First-principles data

| Compound | Space group | Method | Longitudinal speed of sound in a polycrystal [km/s] | Transverse speed of sound in a polycrystal [km/s] | Elastic Debye temperature [K] |
|---|---|---|---|---|---|
| rock-salt GeSe | Fm-3m | GGA-PBEsol | 4.790 | 2.930 | 346.7 |